Calculated properties

- amorphous Al₂O₃ with 7.2 OH/nm², reaction O-[C3H7Cl2Si]* + MoO2Cl2 → O-MoOCl2(O[C3H7Cl2Si])* at a full inhibitor layer of trichloro(propyl)silane (bound by Si(nPr)Cl3 + H* → SiC3H7Cl2* + HCl; 2.7 per nm²), 1.11 nm² cell: r2SCAN+rVV10 (remark: not checked against measurements; an unconfirmed saddle; one patch of a glass that a learned potential made; the slab has a lower form) ΔETS (vs. separated reactants) 0.29 eV, ETS − EIS, with the adsorbed state as initial state (IS) 1.03 eV
- amorphous Ta2O5 with 4.7 OH per nm², reaction O-H* + Ru(EtCp)2 → O-Ru(EtCp)* + EtCpH (Ru(EtCp)2 = bis(ethylcyclopentadienyl)ruthenium) at a full inhibitor layer of (dimethylamino)trimethylsilane (bound by SiMe3(NMe2) + H* → SiC3H9* + C2H7N; 3.9 per nm²), less one molecule per cell,, 1.27 nm² cell: r2SCAN+rVV10 (remark: not checked against measurements; one patch of a glass that a learned potential made; the slab has a lower form) ΔETS (vs. separated reactants) 1.83 eV, TS energy on the inhibited surface relative to that on the uninhibited surface, each at its best site 1.70 eV, reaction energy with the products still adsorbed, referenced to the separated reactants 1.15 eV, ΔE_rxn (separated reactants → separated products) 2.00 eV
- pristine TiN(100), reaction Ru(chd)(CO)3 → C9H7O3Ru* + H* (by C-H scission, on the surface's metal atoms; Ru(chd)(CO)3 = tricarbonyl(1,3-cyclohexadiene)ruthenium) at a full inhibitor layer of butylphosphonic acid (bound by BuPO3H2 → PC4H10O3* + ½ H2; 5.6 per nm²), 1.78 nm² cell: rev-vdW-DF2//r2SCAN+rVV10 (remark: not checked against measurements; a surface atom is drawn up, over an unknown barrier; from a constrained structure, not a true saddle; its electronic state is in doubt) ΔETS (vs. separated reactants) 9.67 eV, ETS − EIS, with the adsorbed state as initial state (IS) 9.99 eV, TS energy on the inhibited surface relative to that on the uninhibited surface, each at its best site 9.53 eV
- pristine Mo(110), reaction Mo(NtBu)2(NMe2)2 → Mo(NtBu)(NMe2)2* + NtBu* (Mo(NtBu)2(NMe2)2 = bis(tert-butylimido)bis(dimethylamido)molybdenum) at a full inhibitor layer of 3-hexyne (bound by hexyne → C6H9* + ½ H2; 3.3 per nm²), less one molecule per cell,, 1.54 nm² cell: rev-vdW-DF2//r2SCAN+rVV10 (remark: not checked against measurements; a higher saddle may lie on the way; from a constrained structure, not a true saddle; the inhibitors move aside, over an unknown barrier) ΔETS (vs. separated reactants) 2.53 eV, ETS − EIS, with the adsorbed state as initial state (IS) 3.31 eV, TS energy on the inhibited surface relative to that on the uninhibited surface, each at its best site 6.73 eV
- amorphous Na2Si2O5, reaction Na-O + H2O → Na-OH + H-O of one molecule with one Na-O bond, at one 2.2 Å bond picked for a low transition state and for a low product, with the attacked Na bonded to 3 O, and the leaving O to 1 Si and 2 Na at angles of 87° and 145° to the bond: rev-vdW-DF2 on r2SCAN+rVV10 geometries (remark: barely checked against measurements; a learned potential made the glass; other bonds change too; probably about 0.2 eV too low, to judge by coupled cluster on molecules; the search is unsure in glasses with a metal; the product is barely a minimum) energy of the transition state with respect to the separated reactants (free molecule and glass) -0.90 eV, Ea (from the molecule's lowest state next to the bond) 0.21 eV
- a-Si₃N₄ slab terminated by NH₂ (4.3 nm⁻²) and NH (4.3 nm⁻²), reaction N-H* + Hf(NMe2)4 → N-Hf(NMe2)3* + HNMe2 (Hf(NMe2)4 = tetrakis(dimethylamido)hafnium) at a full inhibitor layer of methanesulfonic acid (bound by MeSO3H + NH2* → CH3SO3* + NH3; 3.4 per nm²), less one molecule per cell,, 1.16 nm² cell: HSE06-D3(BJ)//r2SCAN+rVV10 (remark: not checked against measurements; its edge-sharing tetrahedra may be unusually reactive; one patch of a glass that a learned potential made; the slab has a lower form) ΔETS (vs. separated reactants) 0.30 eV, ETS − EIS, with the adsorbed state as initial state (IS) 1.35 eV, TS energy on the inhibited surface relative to that on the uninhibited surface, each at its best site 1.23 eV, reaction energy with the products still adsorbed, referenced to the separated reactants -0.06 eV, ΔE_rxn (separated reactants → separated products) -0.38 eV
- amorphous HfO₂ with 6.7 OH/nm², reaction O-H* + Hf(MeCp)2Me2 → O-Hf(MeCp)2Me* + CH4 (Hf(MeCp)2Me2 = dimethylbis(methylcyclopentadienyl)hafnium) at a full inhibitor layer of bis(dimethylamino)dimethylsilane (bound by SiMe2(NMe2)2 + H* → SiC4H12N* + C2H7N; 1.7 per nm²), less one molecule per cell,, 1.19 nm² cell: r2SCAN+rVV10 (remark: not checked against measurements; one patch of a glass that a learned potential made) ΔETS (vs. separated reactants) -0.27 eV, ETS − EIS, with the adsorbed state as initial state (IS) 1.04 eV, TS energy on the inhibited surface relative to that on the uninhibited surface, each at its best site 0.24 eV, reaction energy with the products still adsorbed, referenced to the separated reactants -2.27 eV, ΔE_rxn (separated reactants → separated products) -1.99 eV
- bare W(110), reaction HfCp(NMe2)3 → C11H22HfN3* + H* (by C-H scission; HfCp(NMe2)3 = (cyclopentadienyl)tris(dimethylamido)hafnium) at a full inhibitor layer of octylphosphonic acid (bound by OctPO3H2 → PC8H18O3* + ½ H2; 5.4 per nm²), 1.48 nm² cell: rev-vdW-DF2//r2SCAN+rVV10 (remark: not checked against measurements; a surface atom is drawn up, over an unknown barrier; from a constrained structure, not a true saddle) ΔETS (vs. separated reactants) 10.98 eV, ETS − EIS, with the adsorbed state as initial state (IS) 11.51 eV, TS energy on the inhibited surface relative to that on the uninhibited surface, each at its best site 13.65 eV
- hydroxylated wurtzite ZnO(0001) surface with a bridging OH density of 5.6 nm⁻², reaction O-H* + GaMe3 → O-GaMe2* + CH4 (first ligand exchange), 1.08 nm² cell: r2SCAN+rVV10 (remark: this method missed its lab check on barriers; the polar slab has an unscreened field) relative energy of the transition state (zero = separated reactants) -0.32 eV, activation energy of the reverse reaction starting from the adsorbed products 1.93 eV
- methylated amorphous SiO2 (a model of SiOCH), with 2.8 Si-CH3 and 1.4 OH per nm², reaction EtOH → OEt* + H* (by O-H scission, opening one of the surface's Si-O bonds; EtOH = ethanol), 1.45 nm² cell: ωB97M-V//r2SCAN+rVV10 with a CCSD(T) cluster correction (remark: r2SCAN+rVV10 missed its lab check on barriers; one patch of a glass that a learned potential made; the slab may have a lower form) ΔETS (vs. separated reactants) 0.25 eV
- a-SiCN:H with 39 at.% H (modeled as Si₃₆N₂₂C₂₈H₅₄), reaction Si-C + H2S → Si-SH + H-C of one molecule with one Si-C bond, at one 1.89 Å bond picked for a low transition state and for a low product, with the attacked Si bonded to 1 H, 1 N and 2 C, and the leaving C to 1 H and 3 Si at angles of 90°, 110° and 146° to the bond: PBE0-D3(BJ) on r2SCAN+rVV10 geometries (remark: barely checked against measurements; the glass is a bond-switching model; probably about 0.2 eV too low, to judge by coupled cluster on molecules) energy of the transition state with respect to the separated reactants (free molecule and glass) 1.21 eV, Ea (from the molecule's lowest state next to the bond) 1.72 eV
- model of the native oxide film on cobalt, wurtzite CoO(0001) with bridging OH at a surface density of 5.7 nm⁻², reaction MoO2Cl2 → MoO2Cl* + Cl*, 1.40 nm² cell: optB88-vdW//r2SCAN+rVV10 (remark: r2SCAN+rVV10 missed its lab check on barriers; other bonds change too; this method nearly closes the oxide's gap) ΔETS (vs. separated reactants) -2.27 eV
- amorphous TiO2 with 4.1 OH per nm², reaction O-H* + Ti(NMe2)4 → O-Ti(NMe2)3* + HNMe2 (Ti(NMe2)4 = tetrakis(dimethylamido)titanium) at a full inhibitor layer of bis(dimethylamino)dimethylsilane (bound by SiMe2(NMe2)2 + H* → SiC4H12N* + C2H7N; 2.0 per nm²), 1.46 nm² cell: r2SCAN+rVV10 (remark: not checked against measurements; one patch of a glass that a learned potential made) ΔETS (vs. separated reactants) -0.51 eV, ETS − EIS, with the adsorbed state as initial state (IS) 0.36 eV, reaction energy with the products still adsorbed, referenced to the separated reactants -0.83 eV, ΔE_rxn (separated reactants → separated products) -0.89 eV
- a-SiCN:H with 21 at.% H (modeled as Si₄₆N₃₂C₂₆H₂₈), reaction Si-H + H2O → Si-OH + H2 of one molecule with one Si-H bond, mean over 3 typical bonds: r2SCAN+rVV10 (remark: barely checked against measurements; the glass is a bond-switching model; this glass's gap and easiest reactions may be those of defects; probably about 0.2 eV too low, to judge by coupled cluster on molecules; many such bonds gave no path) energy of the transition state with respect to the separated reactants (free molecule and glass) 1.40 eV, Ea (from the molecule's lowest state next to the bond) 1.83 eV
- non-crystalline SiBCN with 8 atom % H (represented by Si₂₈B₂₄N₅₄C₈H₁₀), reaction Si-N + HF → Si-F + H-N of one molecule with one Si-N bond, lowest found in a search over such bonds: r2SCAN on r2SCAN+rVV10 geometries (remark: barely checked against measurements; the glass is a bond-switching model; this glass's gap and easiest reactions may be those of defects; probably about 0.2 eV too low, to judge by coupled cluster on molecules; the molecule may have easier ways to react; the attacked bond doesn't fully break) energy of the transition state with respect to the separated reactants (free molecule and glass) -0.59 eV
- organosilicate glass (SiCOH) with two methyl groups to three Si (modelled as Si27C18O45H54), reaction Si-O + H2S → Si-SH + H-O of one molecule with one Si-O bond, lowest found in a search over such bonds: r2SCAN+rVV10 (remark: barely checked against measurements; the glass is a bond-switching model; probably about 0.2 eV too low, to judge by coupled cluster on molecules) energy of the transition state with respect to the separated reactants (free molecule and glass) 1.38 eV